Computed values

When Cs5Rb10Cu15SbO4(AsO4)9 [Cm] is calculated with r2SCAN, the tensile modulus is 33 GPa.
We ran r2SCAN on CsTi24O6N21 [Cm] and found that its theoretical density is 4.92 g cm⁻³, its energy relative to competing phases is 5 meV/atom, its E_coh per atom is 6.60 eV atom⁻¹ and its electronic DOS g(EF) is 0.36 per eV per atom.